Computed values

α-quartz SiO2 (P3221), -1.2% biaxial strain in the (10-10) plane
functional: vdW-DF-cx
energy relative to the unstrained cell: 1.241 meV/atom
mean in-plane stress, positive in tension: -1.384 GPa

orthorhombic AuAg9In2 (Cmmm, #65), +3.38% shear deformation between [001] and [010]
functional: PET-MAD-S 1.6 (machine-learned potential)
energy relative to the unstrained cell: 2.378 meV/atom
shear stress: 1.239 GPa

tetragonal ordered Ba0.5Sr0.5ZrO3 (P4/mmm, #123), (001) plane strained biaxially by -3%
functional: LDA
energy relative to the unstrained cell: 35.10 meV/atom
mean in-plane stress, positive in tension: -14.18 GPa

tetragonal NiAgCu2 (I-4m2, #119), -2.4% axial strain in the [110] direction
functional: PET-MAD-S 1.6 (machine-learned potential)
energy relative to the unstrained cell: 3.723 meV/atom
uniaxial stress, positive in tension: -4.076 GPa

marcasite-type OsP2, -0.8% axial strain in the [010] direction
functional: GGA-PBE
energy relative to the unstrained cell: 1.530 meV/atom
uniaxial stress, positive in tension: -4.068 GPa

rock-salt TiC (Fm-3m, #225), (001) plane strained biaxially by +1.5%
functional: PET-OMat-S (machine-learned potential)
energy relative to the unstrained cell: 7.134 meV/atom
mean in-plane stress, positive in tension: 7.226 GPa

WMo2S6, isolated sheet, +1.6% in-plane biaxial strain
functional: GGA-PBEsol
energy relative to the unstrained cell: 7.342 meV/atom
mean in-plane stress, positive in tension: 2.667 N/m

orthorhombic ordered Ba0.5Sr0.5TiO3 (Amm2, #38), (001) plane strained biaxially by -3%
functional: rigid-ion Morse (force field)
remark: doubtful: it relaxed to a cell whose proportions differ from the given one's by over 8%
energy relative to the unstrained cell: 17.45 meV/atom
mean in-plane stress, positive in tension: -7.850 GPa

monoclinic CdCu3O4 (Pm, #6), (001) plane strained biaxially by +1.2%
functional: PET-OMat-S (machine-learned potential)
energy relative to the unstrained cell: 1.167 meV/atom
mean in-plane stress, positive in tension: 1.256 GPa

monoclinic ordered Cd0.5Zn0.5S0.125Te0.875 (Cm, #8), (100) plane strained biaxially by +2%, remaining dimensions unchanged
functional: GGA-PBE
energy relative to the unstrained cell: 6.777 meV/atom
mean in-plane stress, positive in tension: 1.652 GPa

hexagonal ordered W0.8Mo0.2N (P-6m2, #187), (0001) plane strained biaxially by -1%
functional: LAK
remark: doubtful
energy relative to the unstrained cell: 4.852 meV/atom

CaCdGeP2 (P63mc), +2% uniaxial strain along [11-20], other dimensions held
functional: GGA-PBE
energy relative to the unstrained cell: 2.709 meV/atom
uniaxial stress, positive in tension: 1.769 GPa

hexagonal Ni6AuHg (P-6m2, #187), (11-20) plane strained biaxially by +2.25%
functional: PET-OMat-S (machine-learned potential)
energy relative to the unstrained cell: 9.043 meV/atom
mean in-plane stress, positive in tension: 5.216 GPa

monoclinic ordered W0.125Mo0.875 (P2/m, #10), (100) plane strained biaxially by +1.2%
functional: PET-MAD-S 1.6 (machine-learned potential)
energy relative to the unstrained cell: 4.822 meV/atom
mean in-plane stress, positive in tension: 4.129 GPa

orthorhombic RbKS3 (Cmc21, #36), +3% axial strain in the [001] direction
functional: LDA
energy relative to the unstrained cell: 1.581 meV/atom
uniaxial stress, positive in tension: 0.629 GPa

monoclinic MnPt3O8 (C2/m, #12), (001) plane strained biaxially by -0.75%
functional: MACE-MPA-0 (machine-learned potential)
energy relative to the unstrained cell: 0.839 meV/atom
mean in-plane stress, positive in tension: -1.625 GPa